Simulation summary

At the r²SCAN level, a defect pair of F substituting for S and O substituting for S in 2H-molybdenum(IV) sulfide (space group #194) (2H polytype, lattice fixed to experiment, defect charge -1, point group Cs) shows an average distance between the defect O atom and 3 neighboring Mo atoms of 2.040 Å, an average distance between the defect F atom and 2 neighboring Mo atoms of 2.136 Å and a total spin magnetic moment of 0 μB.